Simulation summary

Q: What does r2SCAN give for Cu at a Σ = 13 (510)[001] symmetric tilt GB in body-centred cubic Mo (area per solute atom of 0.76 nm²) (remark: only its sign was checked against measurements)?
A: The Rice-Wang strengthening energy per solute atom (positive = strengthening, negative = embrittling), solute left at its as-cleaved site is -0.41 eV and the ΔW_sep (solute at its as-cleaved surface site) is -0.09 J/m².

Q: What does PBEsol give for Zn at the Σ9 (221)[1-10] symmetric tilt grain boundary in fcc Cu (one solute atom per 0.77 nm²) (remark: only its sign in r2SCAN was checked against measurements)?
A: The Rice-Wang strengthening energy per solute atom (positive = strengthening, negative = embrittling), solute left at its as-cleaved site is -0.19 eV.

Task: estimate the PBEsol result for B at the [1-210](20-21) STGB in hcp Ru (tilt axis [1-210], boundary plane (20-21)) (area per solute atom of 0.72 nm²) (remark: only its sign in r2SCAN was checked against measurements).
Answer: Rice-Wang strengthening energy per solute atom (positive = strengthening, negative = embrittling), solute left at its as-cleaved site 0.29 eV